Computed values

## magnesium cyanamide in R-3m
r2SCAN results
mass per unit volume: 2.47 g/cm3
energy relative to the most stable decomposition products: -317 meV/atom
cohesive energy: 5.48 eV/atom

## LiTb2Bi4 in P-4m2
r2SCAN+rVV10 results
mass per unit volume: 10.00 g/cm3
energy relative to the most stable decomposition products: 112 meV/atom
electronic DOS g(E_F): 0.40 per eV per atom